First-principles data

## Pt1 Sb2 Te5 (P-3m1)
r2SCAN+rVV10 results
shear modulus μ: 22 GPa
elastic modulus: 55 GPa